- Ti2WAl (P4/mmm): hybrid DFT (HSE06) average volume per atom 16.0 Å3/atom
- gallium monoxide (GaO) (#139): DFT (r2SCAN) average volume per atom 13.7 Å3/atom
- HfPtS3Te (P3m1): r2SCAN+rVV10 average volume per atom 22.5 Å3/atom
- Al3InSe4 (#221), +0.8% uniaxial strain along [110]: DFT (r2SCAN) average volume per atom 21.7 Å3/atom
- NbPd2 (Immm), -1% biaxial strain in the (100) plane: rVV10 average volume per atom 16.2 Å3/atom
- BaYCuSe3 (#63): hybrid DFT (HSE06) average volume per atom 26.0 Å3/atom
- Cs2SnCl2Br2 (I4/mmm): mBEEF average volume per atom 41.1 Å3/atom
- Ca2Pd3Sb (#166): TM average volume per atom 19.9 Å3/atom
- Ta4Rh4Ga2BiSb (I-4): DFT (r2SCAN) average volume per atom 18.8 Å3/atom
- ScPd2Ag (P4/mmm): HISS average volume per atom 16.4 Å3/atom
- Al2AsSb (#156): DFT (r2SCAN) average volume per atom 26.1 Å3/atom
- CePdAs (P63/mmc): DFT-PBEsol average volume per atom 20.5 Å3/atom
- Mg7Ga (Fm-3m): DFT (LDA) average volume per atom 20.9 Å3/atom
- GaAl4PSb4 (#160): r2SCAN+SOC average volume per atom 27.4 Å3/atom
- Hf2InN (#194): optB88-vdW average volume per atom 16.9 Å3/atom
- Na2Ca2SbBi (#99): hybrid DFT (HSE06) average volume per atom 35.9 Å3/atom
- WMoSe3Te (#156): rVV10 average volume per atom 22.6 Å3/atom
- Ga4SiO8 (#12), +3% biaxial strain in the (001) plane: DFT (r2SCAN) average volume per atom 10.9 Å3/atom
- MnFeSi4 (#123): DFT-PBEsol average volume per atom 12.4 Å3/atom
- SrLaAuSTe2 (#63), -1.6% biaxial strain in the (001) plane: r2SCAN+rVV10 average volume per atom 28.2 Å3/atom
- CaAgMgSi2 (#119): PET-MAD-S 1.6 (machine-learned potential) average volume per atom 19.9 Å3/atom
- chalcopyrite-type zinc silicon phosphide, at 10 GPa: WC average volume per atom 17.2 Å3/atom
- CdHg2Se3 (#156): DFT (LDA) average volume per atom 27.2 Å3/atom
- In2Ga2AsP3 (Pm): DFT-PBEsol average volume per atom 23.2 Å3/atom
- SrCaIr2Fe2Ge4 (#21): hybrid DFT (HSE06) average volume per atom 18.4 Å3/atom
- Mg2Zn3Se4Te (Imm2), at 4 GPa: DFT (r2SCAN) average volume per atom 23.8 Å3/atom
- CsRb2YI6 (#146): DFT-PBEsol average volume per atom 51.9 Å3/atom
- Ni3In2Bi (#191): AM05 average volume per atom 17.3 Å3/atom
- BaCaBiH (#187): hybrid DFT (HSE06) average volume per atom 29.5 Å3/atom
- GeSi2 (#12): DFT-PBEsol average volume per atom 20.9 Å3/atom
- Ca2HgCuP2 (#187): PBEsol+D3 average volume per atom 19.6 Å3/atom
- In2GaAlAs4 (#25): DFT (LDA) average volume per atom 24.8 Å3/atom